DFT results

Formula  Symmetry  Theory  Volume per atom [Å^3/atom]
Al5Ni3Ti  Imm2  SevenNet-l3i5 (machine-learned potential)  15